Simulation summary

## second intermediate along the reaction coordinate for Sn–O cleavage by HF2⁻ in water (SnO2 modeled as a SnF3-OSn(OH)3 cluster), 3 further explicit waters, etchant at 1 mol/L, a path on which the metal first binds the new group; at this point: with the bond whole and a new group other than water on the metal
ωB97M-V/SMD//B3LYP-D4 results
Wiberg bond order between the central Sn and the leaving O: 0.44
q_IAO(central Sn): 2.13 e
IAO atomic charge on the departing O atom: -0.85 e